DFT results

cubic ZrCo2Al in Pm-3m, no. 221 by MACE-MPA-0 (machine-learned potential) => modulus of rigidity (Hill average) 51.72 GPa, Young's modulus E in the Hill approximation 139.8 GPa, stiffness matrix element C11 194.9 GPa, stiffness matrix element C12 137.4 GPa, stiffness matrix element C44 76.62 GPa, Poisson's ratio (Voigt–Reuss–Hill average) 0.351
tetragonal ordered Ba0.5Sr0.5SnN2 in I-4, no. 82 by DFT (PBEsol) => modulus of rigidity (Hill average) 29.93 GPa, Young's modulus E in the Hill approximation 80.59 GPa, stiffness matrix element C11 207.0 GPa, stiffness matrix element C12 66.24 GPa, stiffness matrix element C13 67.22 GPa, stiffness matrix element C33 77.03 GPa
Rb4I3BrF4 in Amm2 by SevenNet-l3i5 (machine-learned potential) => modulus of rigidity (Hill average) 4.96 GPa, Young's modulus E in the Hill approximation 13.53 GPa, highest Gamma-point phonon wavenumber of the calculated cell 255.9 1/cm, alloy formation enthalpy from the I4/mmm parent compounds RbIF and RbBrF -4.943 meV/atom, Poisson's ratio (Voigt–Reuss–Hill average) 0.364, polycrystalline longitudinal sound velocity 2.420 km s⁻¹
cubic Sr2CaRuO6 in Fm-3m, no. 225 by SevenNet-0 (machine-learned potential) (remark: not the ground state) => modulus of rigidity (Hill average) 18.45 GPa, Young's modulus E in the Hill approximation 52.52 GPa, stiffness matrix element C11 210.5 GPa, stiffness matrix element C12 66.68 GPa, stiffness matrix element C44 3.68 GPa, highest Gamma-point phonon wavenumber of the calculated cell 754.0 1/cm
MgHgZn2Te2Se2 in C2 by PET-OMat-S+D3(BJ) (machine-learned potential) => modulus of rigidity (Hill average) 17.89 GPa, Young's modulus E in the Hill approximation 47.70 GPa, highest Gamma-point phonon wavenumber of the calculated cell 306.8 1/cm, alloy formation enthalpy from the I-42m parent compounds MgHgZn2Se4 and MgHgZn2Te4 6.424 meV/atom, Poisson's ratio (Voigt–Reuss–Hill average) 0.333, polycrystalline longitudinal sound velocity 3.534 km s⁻¹
Co2Cu5Al in Pmm2 by MACE-MPA-0 (machine-learned potential) => modulus of rigidity (Hill average) 54.18 GPa, Young's modulus E in the Hill approximation 143.8 GPa, Poisson's ratio (Voigt–Reuss–Hill average) 0.327, polycrystalline longitudinal sound velocity 5.085 km s⁻¹, transverse sound velocity v_t of the polycrystalline aggregate 2.579 km s⁻¹, θ_D from elastic constants 378.2 K
SrZn2F6 in C2/m by PET-MAD-S 1.6 (machine-learned potential) => modulus of rigidity (Hill average) 21.54 GPa, Young's modulus E in the Hill approximation 57.78 GPa, Poisson's ratio (Voigt–Reuss–Hill average) 0.341, polycrystalline longitudinal sound velocity 4.614 km s⁻¹, transverse sound velocity v_t of the polycrystalline aggregate 2.266 km s⁻¹, θ_D from elastic constants 309.8 K
triclinic ordered Cu2SiTe0.5Se2.5 in P1, no. 1 by PET-OMAD-S (machine-learned potential) => modulus of rigidity (Hill average) 28.17 GPa, Young's modulus E in the Hill approximation 74.40 GPa, highest Gamma-point phonon wavenumber of the calculated cell 403.6 1/cm, alloy formation enthalpy from the Cc parent compounds Cu2SiSe3 and Cu2SiTe3 12.59 meV/atom, Poisson's ratio (Voigt–Reuss–Hill average) 0.320, polycrystalline longitudinal sound velocity 4.415 km s⁻¹